HSE06 predicts that Ba2Ga4SeS3Te4 (space group Pm) has a calculated band-gap energy of 2.09 eV. r²SCAN gives LaInS2 (space group R-3m) a formation energy of -1.65 eV/atom. rVV10 gives Po3TeSe8 (space group C2) (remark: doubtful: the gap is so narrow that the bands may be inverted) an electron effective mass m* of 0.12 mₑ. GGA-PBEsol predicts that TiCu2Al (space group P4mm) has a density of electronic states g(E) within roughly 0.2 eV on either side of the Fermi level of 0.616 states/eV per atom, an average Fermi velocity of 3.621 10⁵ m/s, a Voigt–Reuss–Hill shear modulus of 46.74 GPa, a Hill-averaged Young's modulus of 126.1 GPa, a single-crystal elastic constant C11 of 165.1 GPa and a single-crystal elastic constant C12 of 125.5 GPa. PET-OMat-S (machine-learned potential) gives Al3GaN2AsP (space group Cm) a max. Γ phonon freq. (computed cell) of 520.1 1/cm and a mixing enthalpy with respect to Cmm2 Al3GaN2As2 and Cmm2 Al3GaN2P2 of 4.917 meV/atom. r2SCAN+rVV10 gives Ge2W (space group I4/mmm) a formation energy of 0.07 eV/atom. GGA-PBEsol predicts that MgCuGa (space group P-62m) has a lowest zone-centre optic mode frequency (negative when imaginary) of 90.23 1/cm, an ab-plane electron-phonon resistivity at 300 K of 12.85 μΩ cm, a phonon-limited electrical resistivity ρc at 300 K of 8.400 μΩ cm, a λe-ph of 0.462 and an electron mean free path at 300 K of 10.08 nm. r²SCAN gives CdMgAsO4F (space group C2/c) a lowest zone-centre optic mode frequency (negative when imaginary) of 11.22 1/cm, an average ε∞ of 3.166 and a directionally averaged long-wavelength refractive index of 1.779. HLE17 gives Sr5CaO6 (space group C2/m) a harmonic average of the effective mass of holes over crystal directions of 1.058 mₑ. HSE06+D3(BJ) gives ZrSn3S7Se (space group P3m1) (+3.38% shear deformation between [11-20] and [1-100]) a calculated band-gap energy of 1.13 eV. r²SCAN predicts that Ga4P3As (space group R-3m) (on the lattice of In4P3As) has a lowest zone-centre optic mode frequency (negative when imaginary) of -120.6 1/cm. PET-MAD-S 1.6 (machine-learned potential) predicts that Zr3InC (space group Pm-3m) has a bulk elastic modulus of 128 GPa. MS2 gives V2AuCu (space group P4mm) a density of electronic states g(E) within roughly 0.2 eV on either side of the Fermi level of 1.153 states/eV per atom and an average Fermi velocity of 2.408 10⁵ m/s. HSE06 predicts that Na2TlInBr4 (space group P2/m) (-3% uniaxial strain along [100]) has a maximum distance from Br to its first-shell neighbors of 3.338 Å and an avg. transverse strain εT of 0.969 %. HLE17 predicts that SnPbSi2Te6 (space group P312) has a density of electronic states g(E) within roughly 0.2 eV on either side of the Fermi level of 0.324 states/eV per atom. r²SCAN predicts that AuGaS2 (space group Cc) has a Debye characteristic temperature from elastic data of 204.1 K. mBJ gives AlBN2 (space group P-4m2) a calculated minimum direct band gap of 4.612 eV. GGA-PBEsol predicts that Ti4PSb3 (space group Cmmm) has a density of electronic states g(E) within roughly 0.2 eV on either side of the Fermi level of 0.584 states/eV per atom. HSE06 predicts that CsAg2RhCl6 (space group R-3) has a calculated minimum direct band gap of 3.172 eV. B3LYP predicts that Cd3Hg3Se5Te (space group P3m1) has a calculated band-gap energy of 0.15 eV. WC gives tetragonal molybdenum digermanide (-3.6% uniaxial deformation along [100]) (remark: without LO-TO splitting) an ω_max(Γ) of 272 1/cm. GGA-PBEsol predicts that BaSrCu3O5 (space group Amm2) (remark: without LO-TO splitting) has an ω_max(Γ) of 601 1/cm. r²SCAN predicts that NaRbTeSe (space group P3m1) has an electron effective mass m* of 0.22 mₑ. SevenNet-0 (machine-learned potential) gives CuInSiGeO6 (space group R3) a bulk elastic modulus of 148 GPa.